| Compound | Symmetry | Theory | Volume [Å³/atom] |
|---|---|---|---|
| BaCu2BiSb | P4/nmm | r2SCAN+rVV10 | 24.2 |